Calculated properties

With SevenNet-l3i5 (machine-learned potential), we obtain for a neutral Ga_i center in In3GaN4 (indium gallium nitride) [P3m1] (32-atom supercell, elemental reference states) an E_form of 3.70 eV.
Calculations on a neutral Ge vacancy in Ta2SiGe [Pmm2] (32-atom cell, from the pure elements) with DFT-PBEsol yield an E_form of 2.55 eV.
With MACE-MPA-0 (machine-learned potential), we obtain for a neutral V_Ru center in Ru3Sb (ruthenium antimonide) [Pm-3m] (supercell of 32 atoms, under antimony-rich conditions) an E_form of 0.74 eV.
With DFT-r2SCAN, we obtain for a neutral V_Sn center in half-Heusler HfPdSn (24-atom supercell, elemental reference states) an E_form of 4.30 eV.
With DFT-r2SCAN, we obtain for a neutral Sn_Ge center (site 1 of 4) in SnGe4SeTe4 [Cm] (30-atom supercell, elemental reference states) (remark: doubtful: it includes the strain energy of another functional's geometry) an E_form of -0.35 eV.
Calculations on a neutral Zr_Ta center (site 3 of 3) in Zr2Ta5C7 (zirconium tantalum carbide) [C2/m] (28-atom supercell, elemental reference states) with PW91 (remark: doubtful: it includes the strain energy of another functional's geometry) yield an E_form of -0.41 eV.
Calculations on a neutral V_C center in cubic diamond (carbon) (54-atom supercell, elemental reference states) with DFT-PBE yield an E_form of 6.07 eV. In the lab, C (graphite, P63/mmc) shows a vacancy formation energy of 7 eV (experimental estimate).
Calculations on a neutral H_i center in intermetallic Ta3Ti [Fm-3m] (supercell of 32 atoms, under titanium-rich conditions) with DFT-r2SCAN (remark: doubtful: it includes the strain energy of another functional's geometry) yield an E_form of -0.59 eV.